compound & case & theory & remark & result \\
\hline
P at a subsurface interstitial site of the Al/Ni-terminated NiAl(110) surface & energetically most favourable site 2.15–4.3 Å into the slab, at 1.4 P atoms per square nanometre & rev-vdW-DF2 & this method missed its lab check on pure metals; a host atom moved far off its site; metastable, as a structure with a displaced host atom lies lower & P absorption energy E$_{abs}$ referenced to gas-phase PH$_{3}$ − 3/2 H$_{2}$ (negative values are exothermic) 2.71 eV; ΔE relative to on-surface P 3.75 eV \\
subsurface H interstitial in W(100) & energetically most favourable site 2.15–4.3 Å into the slab, at 1.2 H atoms per square nanometre & rev-vdW-DF2 & - & ΔE$_{abs}$ for ½ H$_{2}$(g) → H(abs) (exothermic negative) 0.82 eV \\
subsurface interstitial N under the Si-terminated C49-TiSi$_{2}$(021) surface & axes a < c < b, 1.2 N atoms/nm², most stable site 2.37 to 4.73 Å deep & rev-vdW-DF2 & this method missed its lab check on pure metals; the real surface would probably be partly covered by its own adatoms & N absorption energy E$_{abs}$ referenced to gas-phase NH$_{3}$ − 3/2 H$_{2}$ (negative values are exothermic) 1.58 eV; ΔE relative to on-surface N 2.05 eV \\
subsurface interstitial O under the Si-terminated PtSi(011) surface & axes b < a < c, 1.3 O atoms/nm², most stable site up to 2.37 Å deep & BEEF-vdW on rescaled rev-vdW-DF2 geometries & the same calculation in rev-vdW-DF2 missed its lab check on pure metals; metastable, as a structure with a displaced host atom lies lower & absorption energy E$_{abs}$ (O from gaseous H$_{2}$O minus H$_{2}$, negative values exothermic) 1.18 eV \\
interstitial C in the subsurface of Al-terminated Al$_{3}$Ti(110) & energetically most favourable site 2.15–5 Å into the slab, at 1.4 C atoms per square nanometre & BEEF-vdW on rescaled rev-vdW-DF2 geometries & the same calculation in rev-vdW-DF2 missed its lab check on pure metals & energy of absorption of carbon with respect to gaseous CH$_{4}$ minus 2 H$_{2}$ (negative when exothermic) 1.64 eV; ΔE relative to on-surface C -0.65 eV \\
subsurface interstitial P under the Mo(110) surface & 1.8 P atoms/nm², most stable site 2.15 to 4.3 Å deep & rev-vdW-DF2 & this method missed its lab check on pure metals; in this small cell a structure with slid planes lies lower & P absorption energy E$_{abs}$ referenced to gas-phase PH$_{3}$ − 3/2 H$_{2}$ (negative values are exothermic) 3.91 eV; ΔE relative to on-surface P 6.37 eV \\
interstitial P in the subsurface of Sc-terminated ScSi(010) & c < a < b setting, P coverage 1.7 nm⁻², lowest-energy site at depth 2.15–4.3 Å & BEEF-vdW on rescaled rev-vdW-DF2 geometries & the same calculation in rev-vdW-DF2 missed its lab check on pure metals & P absorption energy E$_{abs}$ referenced to gas-phase PH$_{3}$ − 3/2 H$_{2}$ (negative values are exothermic) 1.18 eV; ΔE relative to on-surface P 3.06 eV \\
subsurface interstitial Si under the N-terminated ε-TaN(10$\bar{1}$1) surface & energetically most favourable site 2.15–4.3 Å into the slab, at 1.2 Si atoms per square nanometre & r²SCAN+rVV10 on rescaled rev-vdW-DF2 geometries & the same calculation in rev-vdW-DF2 missed its lab check on pure metals; a host atom moved far off its site; metastable, as a structure with a displaced host atom lies over 1 eV lower & absorption energy (Si taken from solid Si, negative if exothermic) 7.96 eV; ΔE relative to on-surface Si 8.29 eV \\